formula  space group  case  functional  remark  result  experiment
Ag2MgCa6(100) slab  Immm  -  r2SCAN meta-GGA  -  work function 2.79 eV  -
In2Sc4O(001) slab  I4/mmm  -  r2SCAN+rVV10  -  surface energy 0.92 J/m²  -
Al15FeSb12As4  R3m  -  r2SCAN+rVV10  -  volume 27.4 Å³ per atom  -
In2YTe4  R-3m  -  r2SCAN+rVV10  -  exfoliation energy 20.2 meV/Å²; exfoliation energy without the dispersion term 7.63 meV/Å²  -
AlIr3Sc2  Cmmm  -  r2SCAN meta-GGA  -  net magnetic moment 0.00 μB per atom  -
Zr2Cu2In  P42/mnm  -  r2SCAN meta-GGA  the magnetic order is undecided  largest atomic moment 0.22 μB; magnetisation 0.11 T; size of the spin polarisation at Fermi level 11 %; lead of parallel spins over the best other order 3 meV per magnetic atom  -
CrBaO4  I4_1/a  -  r2SCAN meta-GGA  -  formation energy -2.56 eV per atom  CrBaO4 (Pnma): formation enthalpy = -1446 kJ/mol (298 K)
SnHg2GeAs4  I-4  -  r2SCAN+rVV10  -  shear modulus 28 GPa; Young's modulus 72 GPa  -
CuPdLi  P4mm  -  r2SCAN meta-GGA  -  volume 12.6 Å³ per atom  -
Zr4SiC2  Cmcm  -  r2SCAN meta-GGA  -  bulk modulus 168 GPa  -
Zr3Zn2O  P4132  -  r2SCAN meta-GGA  the magnetic order is undecided  largest atomic moment 0.08 μB; magnetisation 0.08 T; size of the spin polarisation at Fermi level 7 %; lead of parallel spins over the best other order 2 meV per magnetic atom  -
Ta7Nb8PbC16  P-1  (001) surface  r2SCAN meta-GGA  -  surface energy 1.24 J/m²  -
ThFe3Al2  Cmmm  -  r2SCAN meta-GGA  -  formation energy -0.23 eV per atom  -
In2Se2S(110) slab  I4_1md  -  the study of adsorption in HSE06 (starting from r2SCAN+rVV10's structures)  -  adsorption energy of CO by HSE06 -0.17 eV  -
ScReSi  Pnma  -  r2SCAN meta-GGA  -  volume 15.9 Å³ per atom  -
CaRuO4  Pbcn  (111) surface  r2SCAN meta-GGA  -  ionization potential 5.88 eV  -
InF3  Cmcm  -  DD-RSH-CAM with spin-orbit coupling  -  calculated band gap 11.10 eV  InF3 (R-3c): band gap = 8.2 eV
Co2BaSi2  I4/mmm  -  r2SCAN meta-GGA  -  density 5.54 g/cm³; energy above competing phases 24 meV/atom; cohesive energy 4.57 eV/atom; states at Fermi level 0.29 per eV per atom  -
SiS2  P2_1/c  -  the study of doping limits (r2SCAN+rVV10, against HSE06's band edges)  -  n-type doping limit below the conduction-band bottom -0.02 eV; p-type doping limit above the valence-band top -0.34 eV  -
Hf3BSe3  P2_1/m  -  r2SCAN meta-GGA  -  net magnetic moment 0.00 μB per atom  -
AlPt2Y6(100) slab  Immm  -  r2SCAN meta-GGA  -  adsorption energy of whole CH4 in r2SCAN -0.16 eV  -
PdZr2  Fd-3m  -  r2SCAN+rVV10  -  formation energy -0.41 eV per atom  -
Ti4ZrN(111) slab  C2/c  -  r2SCAN meta-GGA  -  work function 3.73 eV  -
TiHf2N3  P-3m1  -  r2SCAN meta-GGA  -  bulk modulus 275 GPa  -